DFT results

crystal  space group  system  method  minimum interatomic distance r_min for Hf-Hf pairs [Å]  d_min(Hf–Al) [Å]  minimum interatomic distance r_min for Al-Al pairs [Å]
Al  Fm-3m  Hf randomly substituted for Al, 2.9 defects per 100 lattice sites  PBEsol  2.92  2.82  2.79